Ba1 In4 (C2/m); r2SCAN meta-GGA; electron occupation of the 5p subshell per barium atom 5.9; mean energy of the filled barium 5p states measured from the Fermi level -14.13 eV; electron occupation of the 5s subshell per indium atom 1.2; mean energy of the filled indium 5s states measured from the Fermi level -5.52 eV; electron occupation of the 5p subshell per indium atom 2.2; mean energy of the filled indium 5p states measured from the Fermi level -2.76 eV
MgP2O6 (C2/c); r2SCAN meta-GGA; electron occupation of the 3p subshell per phosphorus atom 1.1; normalized first moment of the occupied P 3p projected density of states about the VBM -5.71 eV; electron occupation of the 2p subshell per oxygen atom 5.1; normalized first moment of the occupied O 2p projected density of states about the VBM -2.85 eV
Ga1 Pt1 Zr1 (P-62m); r2SCAN meta-GGA; electron occupation of the 4p subshell per gallium atom 2.4; mean energy of the filled gallium 4p states measured from the Fermi level -3.37 eV
Ca4CuAg3 (Pmm2); r2SCAN meta-GGA; electron occupation of the 3d subshell per copper atom 9.9; mean energy of the filled copper 3d states measured from the Fermi level -2.82 eV; electron occupation of the 4d subshell per silver atom 9.9; mean energy of the filled silver 4d states measured from the Fermi level -5.22 eV
Ge2 Ni5 (P63cm); r2SCAN meta-GGA; electron occupation of the 3d subshell per nickel atom 8.9; mean energy of the filled nickel 3d states measured from the Fermi level -1.97 eV; electron occupation of the 4s subshell per germanium atom 1.5; mean energy of the filled germanium 4s states measured from the Fermi level -9.98 eV; electron occupation of the 4p subshell per germanium atom 3.2; mean energy of the filled germanium 4p states measured from the Fermi level -4.64 eV
Ag1 Cl9 Cs3 Sn2 (P-3m1); r²SCAN+rVV10; electron occupation of the 5p subshell per tin atom 1.5; electron occupation of the 3p subshell per chlorine atom 5.6; mean energy of the filled chlorine 3p states measured from the Fermi level -3.63 eV
Th2CoAu (P21/m); r2SCAN meta-GGA; electron occupation of the 5d subshell per gold atom 9.4; mean energy of the filled gold 5d states measured from the Fermi level -5.41 eV
BaSr7Co2Fe6O24 (Amm2); r²SCAN+U; electron occupation of the 2p subshell per oxygen atom 5.1; mean energy of the filled oxygen 2p states measured from the Fermi level -2.48 eV
Ir7 Rh3 (C2/m); r2SCAN meta-GGA; electron occupation of the 4d subshell per rhodium atom 8.1; mean energy of the filled rhodium 4d states measured from the Fermi level -3.49 eV; electron occupation of the 5d subshell per iridium atom 7.8; mean energy of the filled iridium 5d states measured from the Fermi level -3.85 eV
Mg2 Sc7 (P-31m); r2SCAN meta-GGA; electron occupation of the 3d subshell per scandium atom 1.9; mean energy of the filled scandium 3d states measured from the Fermi level -0.96 eV
Cu1 K5 O2 S1 (P4/mmm); r²SCAN+rVV10; electron occupation of the 3p subshell per potassium atom 5.9; normalized first moment of the occupied K 3p projected density of states about the VBM -14.11 eV; electron occupation of the 3d subshell per copper atom 9.5; normalized first moment of the occupied Cu 3d projected density of states about the VBM -1.81 eV; electron occupation of the 2p subshell per oxygen atom 5.3; normalized first moment of the occupied O 2p projected density of states about the VBM -2.28 eV
Ba3 Co1 F1 N2 (P4/mmm); r2SCAN meta-GGA; electron occupation of the 5p subshell per barium atom 5.9; mean energy of the filled barium 5p states measured from the Fermi level -13.79 eV; electron occupation of the 3d subshell per cobalt atom 7.5; mean energy of the filled cobalt 3d states measured from the Fermi level -2.52 eV; electron occupation of the 2p subshell per nitrogen atom 4.6; mean energy of the filled nitrogen 2p states measured from the Fermi level -2.33 eV
RuSi (P21/c); r2SCAN meta-GGA; electron occupation of the 4d subshell per ruthenium atom 7.5; mean energy of the filled ruthenium 4d states measured from the Fermi level -3.07 eV; electron occupation of the 3p subshell per silicon atom 2.6; mean energy of the filled silicon 3p states measured from the Fermi level -4.71 eV
Sr2FeTaO6 (Fm-3m); r²SCAN+U; electron occupation of the 3d subshell per iron atom 5.6; normalized first moment of the occupied Fe 3d projected density of states about the VBM -5.46 eV; electron occupation of the 5d subshell per tantalum atom 2.4; normalized first moment of the occupied Ta 5d projected density of states about the VBM -3.77 eV; electron occupation of the 2p subshell per oxygen atom 5.1; normalized first moment of the occupied O 2p projected density of states about the VBM -2.26 eV
B2 Ir5 Sc2 Zn1 (P4/mbm); r2SCAN meta-GGA; electron occupation of the 3d subshell per scandium atom 1.9; mean energy of the filled scandium 3d states measured from the Fermi level -2.97 eV; electron occupation of the 5d subshell per iridium atom 8.0; mean energy of the filled iridium 5d states measured from the Fermi level -3.42 eV; electron occupation of the 3d subshell per zinc atom 9.9; mean energy of the filled zinc 3d states measured from the Fermi level -7.08 eV
CuAg6Au5 (Immm); r2SCAN meta-GGA; electron occupation of the 3d subshell per copper atom 9.8; mean energy of the filled copper 3d states measured from the Fermi level -2.35 eV; electron occupation of the 4d subshell per silver atom 9.9; mean energy of the filled silver 4d states measured from the Fermi level -4.71 eV; electron occupation of the 5d subshell per gold atom 9.8; mean energy of the filled gold 5d states measured from the Fermi level -4.38 eV